Computed values

[r²SCAN] Cd2Zn4S3Se3 (Pm), neutral vacant zinc site (Va_Zn) (site 2 of 4), 24-atom cell, chemical potentials of the pure elements: formation energy = 4.03 eV
[MACE-MPA-0 (machine-learned potential)] Ba2SnTe3 (P-3m1), neutral vacant tin site (Va_Sn), 24-atom cell, chemical potentials of the pure elements: formation energy = 1.48 eV
[r2SCAN+SOC] TaW6Al (P4/mmm), neutral vacant tantalum site (Va_Ta), 32-atom cell, chemical potentials of the pure elements: formation energy = 4.09 eV
[GGA-PBEsol] Fe2NiGa (F-43m), neutral Fe-on-Ga antisite, 32-atom cell, from the pure elements: formation energy = 0.91 eV
[LDA] Sc4RhNi2 (R-3m), neutral vacant scandium site (Va_Sc) (11-fold site), 28-atom cell, chemical potentials of the pure elements (remark: doubtful: it includes the strain energy of another functional's geometry): formation energy = 2.16 eV
[MACE-MPA-0 (machine-learned potential)] CaCu2P2 (I4/mmm), neutral vacant copper site (Va_Cu), 25-atom cell, chemical potentials of the pure elements: formation energy = 0.25 eV
[TM] Mg4Ag3Sn (R-3m), neutral vacant tin site (Va_Sn), 32-atom cell, chemical potentials of the pure elements (remark: doubtful: it includes the strain energy of another functional's geometry): formation energy = 1.02 eV
[HSE06] Ti2PdAl8 (P4/mmm), neutral vacant aluminum site (Va_Al) (site 1 of 3), 44-atom cell, chemical potentials of the pure elements (remark: doubtful: it includes the strain energy of another functional's geometry): formation energy = 1.28 eV
[GGA-PBEsol] Ti6Rh7Al16 (Fm-3m), neutral rhodium on the titanium site (Rh_Ti), 29-atom cell, chemical potentials of the pure elements: formation energy = -0.13 eV
[GGA-PBEsol] Pb2SnSeTe2 (P1), neutral Sn-on-Te antisite (site 1 of 4), 24-atom cell, from the pure elements: formation energy = 1.50 eV
[GGA-PBEsol] La3CdAlS7 (P6_3), neutral cadmium on the lanthanum site (Cd_La), 24-atom cell, chemical potentials of the pure elements: formation energy = 6.17 eV
[PET-OMAD-S (machine-learned potential)] Ti6ZnSn (Pm-3), neutral hydrogen interstitial (H_i), 32-atom cell, chemical potentials of the pure elements: formation energy = -0.75 eV
[r2SCAN+rVV10] NbW4S8Se2 (Cm), neutral vacant sulfur site (Va_S) (site 1 of 8), 30-atom cell, chemical potentials of the pure elements: formation energy = 3.54 eV
[HSE06] Ba3Au4 (R-3), neutral vacant barium site (Va_Ba), 28-site supercell, μ_Au at the Au-rich limit (remark: doubtful: it includes the strain energy of another functional's geometry): formation energy = 0.07 eV
[GGA-PBEsol] In6P2As3Sb (C2), neutral In-on-As antisite (site 3 of 3), 36-atom cell, from the pure elements: formation energy = 1.82 eV
[HSE06] Ca2SnGeSe4 (P2/m), neutral vacant selenium site (Va_Se) (next to 3 Ca, 1 Ge and 2 Sn), 32-atom cell, chemical potentials of the pure elements (remark: doubtful: it includes the strain energy of another functional's geometry): formation energy = 2.85 eV
[LDA] RhHg2 (P4/mmm), neutral mercury on the rhodium site (Hg_Rh), 24-site supercell, μ_Rh at the Rh-rich limit (remark: doubtful: it includes the strain energy of another functional's geometry): formation energy = 0.41 eV
[HSE06] MgTi5Ni6 (C2/m), neutral vacant titanium site (Va_Ti) (site 2 of 3), 24-atom cell, chemical potentials of the pure elements (remark: doubtful: it includes the strain energy of another functional's geometry): formation energy = 1.94 eV
[r2SCAN+rVV10] Mg6YAg4 (P-6m2), neutral vacant magnesium site (Va_Mg) (4-fold site), 33-atom cell, chemical potentials of the pure elements (remark: doubtful: it includes the strain energy of another functional's geometry): formation energy = 1.18 eV
[vdW-DF-cx] ordered NbSe1.5Te0.5 (P-6m2), neutral vacant tellurium site (Va_Te), 36-atom cell, chemical potentials of the pure elements (remark: doubtful: it includes the strain energy of another functional's geometry): formation energy = 1.21 eV
[GGA-PBEsol] Pt4Pd5Ge4 (P-1), neutral vacant platinum site (Va_Pt), 26-atom cell, chemical potentials of the pure elements: formation energy = 0.79 eV
[r²SCAN] TiMo6Al (C2/m), neutral O interstitial, 24-atom cell, from the pure elements: formation energy = -1.82 eV
[optB88-vdW] Ti2WMoTe8 (Pmm2), neutral vacant tellurium site (Va_Te) (next to 1 Mo and 2 Ti), 24-atom cell, chemical potentials of the pure elements (remark: doubtful: it includes the strain energy of another functional's geometry): formation energy = 1.40 eV
[PET-MAD-S 1.6 (machine-learned potential)] ordered W0.75Mo0.25N (Pmn2_1), neutral vacant nitrogen site (Va_N) (next to 1 Mo and 5 W), 32-atom cell, chemical potentials of the pure elements: formation energy = 0.71 eV